r²SCAN run on Ti2Ag5 (I4/mmm), -0.75% uniaxial strain along [100] finished: density of states within about 0.2 eV of the Fermi level = 0.430 states/eV per atom, energy relative to the unstrained cell = 0.307 meV/atom, uniaxial stress, positive in tension = -0.665 GPa
PBEsol run on monoclinic CoNi2 (No. 12), uniaxial strain ε = -1% along [010] finished: volume = 10.3 Å³ per atom
HSE06 run on tetragonal Hf5TaAg2 (No. 115) finished: calculated band gap = 0.00 eV
PBEsol run on ZrSe2 (Pca21) finished: lowest optical phonon at the zone centre (negative if imaginary) = 57.25 cm⁻¹
HSEsol+SOC run on orthorhombic CaCu2Sn2 (No. 63) finished: density of states within about 0.2 eV of the Fermi level = 0.278 states/eV per atom
r²SCAN run on orthorhombic Pb5Sn2S7 (No. 71) finished: calculated band gap = 0.23 eV
PBEsol run on monoclinic Y2Sc2InN5 (No. 12) (remark: doubtful) finished: electron effective mass = 0.31 electron masses
HSE06+D3 run on monoclinic AlGa3Te3Se (No. 8), under biaxial strain of -0.5% in the (001) plane finished: lattice constant a = 6.879 Å, lattice constant b = 3.976 Å, lattice constant c = 17.15 Å, density = 4.941 g/cm³, mean distance to the nearest neighbour = 2.535 Å, shortest distance from Ga to its first shell of neighbours = 2.442 Å
rev-vdW-DF2 run on monoclinic AgCuSe6 (No. 12), under biaxial strain of -2% in the (100) plane finished: volume = 23.9 Å³ per atom
MACE-MPA-0+D3(BJ) (machine-learned potential) run on triclinic CH8N4O4Se (No. 2) finished: volume = 10.1 Å³ per atom
PBEsol run on tetragonal Ca2Ni4AgSn3 (No. 115) (remark: without LO-TO splitting) finished: highest zone-center phonon = 245 cm⁻¹
PBE0-1/3 run on rhombohedral AgBC4PN3 (No. 160), uniaxial strain ε = -2.4% along [11-20] finished: calculated smallest direct gap = 6.567 eV
HSE06 run on In2PAs (Pm), +1.6% biaxial strain in the (001) plane finished: calculated smallest direct gap = 0.675 eV
LDA run on triclinic BaAg2SnSe3Te (No. 1) finished: volume = 27.4 Å³ per atom
optB88-vdW run on tetragonal Pd4Ir4Si3Ge (No. 107) finished: density of states within about 0.4 eV of the Fermi level = 0.555 states/eV per atom
HSE06+D3 run on orthorhombic POCl3 (No. 31), under an applied pressure of 3 GPa finished: onset of strong absorption (10 per μm) = 7.144 eV, reflectance at 589 nm = 6.751 %, refractive index at 589 nm = 1.702, extinction coefficient at 589 nm = 0.000, refractive index at 193 nm = 2.043, extinction coefficient at 193 nm = 0.015
SCAN run on rhombohedral Ag3Cu3Sn2 (No. 160) (remark: doubtful: it includes the strain energy of another functional's geometry) finished: formation energy = 0.10 eV per atom
BLYP run on orthorhombic Ba2CdO3 (No. 62) (remark: without LO-TO splitting) finished: highest zone-center phonon = 423 cm⁻¹
LDA run on monoclinic MnRuI6 (No. 12) (remark: doubtful: it includes the strain energy of another functional's geometry) finished: formation energy = -0.53 eV per atom
PBEsol run on cubic Mo12Co3Ir (No. 202) finished: volume = 14.4 Å³ per atom
G0W0+BSE run on cubic Sn3CdS4 (No. 215) finished: median energy of the optical transitions = 4.173 eV
vdW-DF-C09 run on tetragonal MnAu4Mg3 (No. 139), under biaxial strain of +2.25% in the (001) plane finished: magnetic moment = 0.50 μB per atom
r²SCAN run on orthorhombic MoWTl2O8 (No. 47) finished: density of states within about 0.4 eV of the Fermi level = 0.283 states/eV per atom, energy relative to the Immm order = 13.46 meV/atom
SCAN run on tetragonal Hf2GeSiO8 (No. 82) finished: electron effective mass = 1.39 electron masses